Simulation summary

r²SCAN run on hexagonal La2Pd3Sb [P63/mmc] finished: nearest neighbours (Pd–Pd) = 2.64 Å, nearest neighbours (Pd–Sb) = 2.64 Å, nearest neighbours (La–Pd) = 3.25 Å